## interstitial fluorine in amorphous indium gallium zinc oxide (In:Ga:Zn = 5:1:6), charge -1, as a fluoride ion, with F bonded to Ga at 2.02 Å, In at 2.32 Å, Zn at 2.46 Å
DFT (r2SCAN) results
remark: a learned potential made the glass
highest harmonic LVM wavenumber of the defect in a rigid host: 305 cm⁻¹
net charge on that F (Bader partitioning): -0.81 e

## amorphous indium zinc oxide (1:1 In:Zn) with one O replaced by N, charge -1, as a nitride ion, with N bonded to Zn at 1.88 Å, Zn at 1.93 Å, Zn at 1.96 Å, In at 2.13 Å
DFT (r2SCAN) results
remark: a learned potential made the glass; in a larger cell the conduction band may take its electrons
highest harmonic LVM wavenumber of the defect in a rigid host: 707 cm⁻¹
net charge on that N (Bader partitioning): -1.47 e

## interstitial fluorine in amorphous indium gallium zinc oxide (In:Ga:Zn = 1:3:6), defect charge -1, fluoride anion with Ga–F and Zn–F bonds of 1.99 and 2.18 Å, respectively
DFT (r2SCAN) results
remark: a learned potential made the glass
highest harmonic LVM wavenumber of the defect in a rigid host: 377 cm⁻¹
net charge on that F (Bader partitioning): -0.82 e

## one added water molecule (whole or as two hydroxyls) in amorphous In-Zn oxide (In:Zn = 1:3), charge 0, as two hydroxyls, with O bonded to Zn at 1.95 Å, Zn at 2.09 Å, Zn at 2.13 Å, and O bonded to Zn at 2.01 Å, In at 2.19 Å, Zn at 2.46 Å
DFT (r2SCAN) results
remark: a learned potential made the glass
highest harmonic LVM wavenumber of the defect in a rigid host: 3403 cm⁻¹
average partial charge of that oxygen from Bader analysis: -1.29 e

## interstitial fluorine in amorphous indium gallium zinc oxide (In:Ga:Zn = 2:2:1), charge -1, as a fluoride ion, with F bonded to In at 2.19 Å, Ga at 2.21 Å, In at 2.21 Å
DFT (r2SCAN) results
remark: a learned potential made the glass
highest harmonic LVM wavenumber of the defect in a rigid host: 393 cm⁻¹
net charge on that F (Bader partitioning): -0.81 e

## amorphous indium zinc oxide (2:1 In:Zn) with one O replaced by Cl, charge +1, as a chloride ion, with Cl bonded to In at 2.54 Å, Zn at 2.55 Å, In at 2.78 Å, In at 2.81 Å, Zn at 2.82 Å
DFT (r2SCAN) results
remark: a learned potential made the glass
highest harmonic LVM wavenumber of the defect in a rigid host: 236 cm⁻¹
net charge on that Cl (Bader partitioning): -0.66 e

## nitrogen substituting for oxygen in amorphous indium gallium zinc oxide (In:Ga:Zn = 1:1:2), charge -1, as a nitride ion, with N bonded to Ga at 1.88 Å, Zn at 1.89 Å, Zn at 1.94 Å, In at 2.11 Å
DFT (r2SCAN) results
remark: a learned potential made the glass
highest harmonic LVM wavenumber of the defect in a rigid host: 759 cm⁻¹
net charge on that N (Bader partitioning): -1.56 e

## amorphous gallium zinc oxide (Ga:Zn = 1:5 in atomic ratio) with interstitial oxygen, charge -2, as an oxide ion, with O bonded to Zn at 1.96 Å, Zn at 1.99 Å, Zn at 2.00 Å, Zn at 2.06 Å
DFT (r2SCAN) results
remark: a learned potential made the glass
highest harmonic LVM wavenumber of the defect in a rigid host: 506 cm⁻¹
net charge on that O (Bader partitioning): -1.28 e

## F on O's site in amorphous Ga-Zn oxide (Ga:Zn = 2:1), charge -1, as a fluoride ion, with two electrons trapped near it, with F bonded to Ga at 1.95 Å, Ga at 2.03 Å
DFT (r2SCAN) results
remark: a learned potential made the glass
highest harmonic LVM wavenumber of the defect in a rigid host: 358 cm⁻¹
net charge on that F (Bader partitioning): -0.80 e

## fluorine substituting for oxygen in amorphous indium gallium zinc oxide (In:Ga:Zn = 2:1:3), charge -1, as a fluoride ion, with two electrons trapped near it, with F bonded to Zn at 2.01 Å, Zn at 2.12 Å, Zn at 2.23 Å, Zn at 2.29 Å
DFT (r2SCAN) results
remark: a learned potential made the glass; in a larger cell the conduction band may take its electrons
highest harmonic LVM wavenumber of the defect in a rigid host: 371 cm⁻¹
net charge on that F (Bader partitioning): -0.82 e

## chlorine incorporated in place of oxygen in the amorphous InGaZnO4 network, charge -1, as a chloride ion, with two electrons trapped near it, with Cl bonded to In at 2.50 Å, In at 2.74 Å
DFT (r2SCAN) results
remark: a learned potential made the glass
highest harmonic LVM wavenumber of the defect in a rigid host: 257 cm⁻¹
net charge on that Cl (Bader partitioning): -0.65 e

## F on O's site in amorphous In-Ga-Zn oxide (In:Ga:Zn = 5:1:3), charge +1, as a fluoride ion, with F bonded to In at 2.19 Å, In at 2.22 Å, Zn at 2.23 Å
DFT (r2SCAN) results
remark: a learned potential made the glass
highest harmonic LVM wavenumber of the defect in a rigid host: 361 cm⁻¹
net charge on that F (Bader partitioning): -0.79 e

## interstitial fluorine in amorphous indium gallium zinc oxide (In:Ga:Zn = 4:1:1), charge state -1, fluoride ion, F–In bond lengths 2.09 and 2.13 Å
DFT (r2SCAN) results
remark: a learned potential made the glass
highest harmonic LVM wavenumber of the defect in a rigid host: 458 cm⁻¹
net charge on that F (Bader partitioning): -0.79 e

## amorphous indium gallium oxide (In:Ga = 2:1 in atomic ratio) with interstitial oxygen, charge -2, as an oxide ion, with O bonded to Ga at 1.83 Å, In at 2.08 Å, In at 2.13 Å
DFT (r2SCAN) results
remark: a learned potential made the glass
highest harmonic LVM wavenumber of the defect in a rigid host: 714 cm⁻¹
net charge on that O (Bader partitioning): -1.31 e

## F on O's site in amorphous In-Ga oxide (In:Ga = 3:1), charge +1, as a fluoride ion, with F bonded to Ga at 2.11 Å, In at 2.23 Å, In at 2.46 Å
DFT (r2SCAN) results
remark: a learned potential made the glass
highest harmonic LVM wavenumber of the defect in a rigid host: 321 cm⁻¹
net charge on that F (Bader partitioning): -0.82 e

## amorphous gallium zinc oxide (5:1 Ga:Zn) with one O replaced by F, charge -1, as a fluoride ion, with two electrons trapped near it, with F bonded to Ga at 1.92 Å, Ga at 2.16 Å
DFT (r2SCAN) results
remark: a learned potential made the glass; the ion has left its site, so it's more like an interstitial near a neutral vacancy
highest harmonic LVM wavenumber of the defect in a rigid host: 391 cm⁻¹
net charge on that F (Bader partitioning): -0.80 e

## interstitial chlorine in amorphous indium gallium zinc oxide (In:Ga:Zn = 4:2:3), charge -1, as a chloride ion, with Cl bonded to Zn at 2.25 Å, In at 2.73 Å, Zn at 2.74 Å
DFT (r2SCAN) results
remark: a learned potential made the glass
highest harmonic LVM wavenumber of the defect in a rigid host: 303 cm⁻¹
net charge on that Cl (Bader partitioning): -0.67 e

## N on O's site in amorphous In-Zn oxide (In:Zn = 1:5), charge -1, as a nitride ion, with N bonded to Zn at 1.90 Å, Zn at 1.90 Å, Zn at 1.91 Å, Zn at 1.93 Å
DFT (r2SCAN) results
remark: a learned potential made the glass
highest harmonic LVM wavenumber of the defect in a rigid host: 617 cm⁻¹
net charge on that N (Bader partitioning): -1.49 e

## chlorine substituting for oxygen in amorphous indium gallium zinc oxide (In:Ga:Zn = 3:2:1), charge +1, as a chloride ion, with Cl bonded to In at 2.51 Å, Zn at 2.58 Å, In at 2.64 Å
DFT (r2SCAN) results
remark: a learned potential made the glass
highest harmonic LVM wavenumber of the defect in a rigid host: 270 cm⁻¹
net charge on that Cl (Bader partitioning): -0.63 e

## fluorine substituting for oxygen in amorphous indium gallium zinc oxide (In:Ga:Zn = 10:1:1), charge -1, as a fluoride ion, with two electrons trapped near it, with F bonded to In at 2.15 Å, In at 2.24 Å
DFT (r2SCAN) results
remark: a learned potential made the glass; in a larger cell the conduction band may take its electrons
highest harmonic LVM wavenumber of the defect in a rigid host: 355 cm⁻¹
net charge on that F (Bader partitioning): -0.81 e

## amorphous Ga2O3 containing an F_i defect, charge state -1, fluoride ion, F–Ga bond lengths 1.89 and 2.07 Å
DFT (r2SCAN) results
remark: a learned potential made the glass
highest harmonic LVM wavenumber of the defect in a rigid host: 446 cm⁻¹
net charge on that F (Bader partitioning): -0.79 e

## interstitial oxygen in amorphous indium gallium zinc oxide (In:Ga:Zn = 2:1:1), charge -2, as an oxide ion, with O bonded to Ga at 1.90 Å, Zn at 1.94 Å, Zn at 2.05 Å, Ga at 2.07 Å
DFT (r2SCAN) results
remark: a learned potential made the glass
highest harmonic LVM wavenumber of the defect in a rigid host: 537 cm⁻¹
net charge on that O (Bader partitioning): -1.29 e

## nitrogen incorporated in place of oxygen in the amorphous In2O3 network, charge -1, as a nitride ion, with N bonded to In at 2.05 Å, In at 2.11 Å, In at 2.13 Å
DFT (r2SCAN) results
remark: a learned potential made the glass; in a larger cell the conduction band may take its electrons
highest harmonic LVM wavenumber of the defect in a rigid host: 611 cm⁻¹
net charge on that N (Bader partitioning): -1.44 e

## amorphous indium zinc oxide (5:1 In:Zn) with one O replaced by F, charge -1, as a fluoride ion, with two electrons trapped near it, with F bonded to Zn at 2.03 Å, Zn at 2.08 Å, In at 2.15 Å
DFT (r2SCAN) results
remark: a learned potential made the glass; in a larger cell the conduction band may take its electrons
highest harmonic LVM wavenumber of the defect in a rigid host: 367 cm⁻¹
net charge on that F (Bader partitioning): -0.79 e